At the r2SCAN level, perovskite RbMnF3 in Pm-3m (+1.6% biaxial strain in the (001) plane) shows a computed VBM–CBM gap of 3.67 eV.